First-principles data

Q: What does r2SCAN+rVV10 give for Si_S in 1T-HfS2 [P-3m1] (remark: this charge state isn't settled)?
A: The d_min(Si–Hf), q = -1 is 2.64 Å, the magnitude of the Si displacement from its lattice site for defect charge -1 is 0.32 Å, the d_min(Si–Hf), q = -2 is 2.56 Å and the magnitude of the Si displacement from its lattice site for defect charge -2 is 0.28 Å.